aqueous [Hf(C5H7O2)2(H2O)4]²⁺, square antiprismatic, singlet, ligand bound by 4 carbonyl O; ligand, in any protonation state: acetylacetonate / B3LYP-D4/C-PCM with 12 explicit outer waters / mean bond length from Hf to the ligand's carbonyl O 2.158 Å / mean bond length from Hf to water 2.274 Å / number of hydrogen bonds donated to the outer waters 8 / number of hydrogen bonds accepted from the outer waters 2